Simulation summary

A neutral vacancy on the S sublattice (site 2 of 7) in monoclinic S7 Se1 V1 W3 (No. 6) (simulation box of 24 atoms) was studied in r²SCAN+D3(BJ), where its average displacement of first-nearest-neighbor atoms away from the defect site equals -0.038 Å and its maximum atomic displacement in the host lattice equals 0.056 Å.
A neutral Hf-on-Cu antisite in HfTiNi2Cu2Ga2 (P-4m2) (32-atom cell) was studied in r2SCAN (remark: doubtful: the result may have an error that comes from the set-up or the analysis), where its average displacement of first-nearest-neighbor atoms away from the defect site equals 0.040 Å.
A neutral Se vacancy in Lu2O2Se (P63/mmc) (30-atom cell) was studied in r2SCAN, where its average displacement of first-nearest-neighbor atoms away from the defect site equals -0.029 Å and its maximum atomic displacement in the host lattice equals 0.029 Å.
A neutral vacancy on the Co sublattice (next to 3 Ga and 6 Hf) in trigonal Co2 Ga4 Hf3 (No. 143) (simulation box of 27 atoms) was studied in r2SCAN, where its average displacement of first-nearest-neighbor atoms away from the defect site equals 0.015 Å and its maximum atomic displacement in the host lattice equals 0.125 Å.
Within r2SCAN, a neutral P antisite on the As site (site 2 of 2) in monoclinic As2 Ga6 N1 P3 (No. 6) (simulation box of 24 atoms) is found to have an average displacement of first-nearest-neighbor atoms away from the defect site of -0.052 Å and a maximum atomic displacement in the host lattice of 0.054 Å.
Within HSE06, a neutral vacancy on the Mo sublattice in trigonal Li1 Mo3 O8 Y1 (No. 156) (simulation box of 26 atoms) is found to have an average displacement of first-nearest-neighbor atoms away from the defect site of 0.100 Å and a maximum atomic displacement in the host lattice of 0.534 Å.
Within r²SCAN+rVV10, a neutral Pb antisite on the Br site (site 2 of 3) in rhombohedral Br6 Pb2 Sn1 (No. 166) (simulation box of 36 atoms) is found to have an average displacement of first-nearest-neighbor atoms away from the defect site of -0.021 Å and a maximum atomic displacement in the host lattice of 0.277 Å.
Within PBEsol, a neutral Ta antisite on the Fe site in cubic Fe4 In1 Ta1 (No. 216) (simulation box of 24 atoms) is found to have an average displacement of first-nearest-neighbor atoms away from the defect site of 0.039 Å and a maximum atomic displacement in the host lattice of 0.080 Å.
A neutral vacancy on the Na sublattice (site 2 of 2) in monoclinic Cr1 Na2 Sc1 Se4 (No. 10) (simulation box of 32 atoms) was studied in r2SCAN, where its average displacement of first-nearest-neighbor atoms away from the defect site equals -0.011 Å and its maximum atomic displacement in the host lattice equals 0.104 Å.
A neutral vacancy on the Zn sublattice (site 6 of 8) in trigonal ordered ZnSe₀.₅Te₀.₅ (No. 156) (simulation box of 48 atoms) was studied in r2SCAN, where its average displacement of first-nearest-neighbor atoms away from the defect site equals -0.203 Å and its maximum atomic displacement in the host lattice equals 0.209 Å.
A neutral vacancy on the Y sublattice (site 2 of 3) in monoclinic Se3 Y2 (No. 12) (simulation box of 30 atoms) was studied in r2SCAN, where its average displacement of first-nearest-neighbor atoms away from the defect site equals 0.104 Å and its maximum atomic displacement in the host lattice equals 0.142 Å.
Within r2SCAN, a neutral vacancy on the Pt sublattice (site 1 of 4) in tetragonal Fe2 Pt9 Zn1 (No. 123) (simulation box of 48 atoms) is found to have an average displacement of first-nearest-neighbor atoms away from the defect site of -0.053 Å and a maximum atomic displacement in the host lattice of 0.086 Å.
Within r2SCAN, a neutral vacancy on the Ta sublattice (next to 4 Mo and 4 Ta) in orthorhombic Mo2 Ta2 W1 (No. 42) (simulation box of 35 atoms) is found to have an average displacement of first-nearest-neighbor atoms away from the defect site of -0.070 Å and a maximum atomic displacement in the host lattice of 0.091 Å.
Within r2SCAN, a neutral vacancy on the Te sublattice (site 1 of 2) in monoclinic Ge2 P1 Sc6 Te3 (No. 12) (simulation box of 36 atoms) is found to have an average displacement of first-nearest-neighbor atoms away from the defect site of 0.009 Å and a maximum atomic displacement in the host lattice of 0.046 Å.
A neutral vacancy on the Cs sublattice (site 1 of 2) in monoclinic Ba1 Cs2 S4 Th1 (No. 10) (simulation box of 32 atoms) was studied in r2SCAN, where its average displacement of first-nearest-neighbor atoms away from the defect site equals 0.059 Å and its maximum atomic displacement in the host lattice equals 0.185 Å.
Within r²SCAN+D3(BJ), a neutral vacancy on the Ti sublattice (site 2 of 2) in trigonal S4 Sn1 Ti1 (No. 156) (simulation box of 36 atoms) is found to have an average displacement of first-nearest-neighbor atoms away from the defect site of -0.152 Å and a maximum atomic displacement in the host lattice of 1.318 Å.